* bare Cu(100), ordered monolayer of the thiol C4H10S (R-SH → RS* + ½ H2, R = butyl), 4.51 molecules per nm², 2 per cell: rev-vdW-DF2 (remark: without the metal adatoms that real thiolates bind) number of tail bonds in the gauche conformation 0 per cell, average number of bonds to the surface 3 per molecule, mean d(S_mol–Cu_surf) 2.31 Å